Formula & Space group & Case & Theory & Remark & Result \\
\hline
Gd1 O3 V1 & #62 & (121)-oriented surface & r2SCAN+U & with the H2O split & adsorption energy of H₂O at a cation site -1.83 eV; E_ads(H₂O) − E_ads(NH₃) on a metal or metalloid ion -0.48 eV \\
Ba7 F34 Fe7 & #12 & - & HSE06 & - & theoretical band gap Eg 0.7 eV \\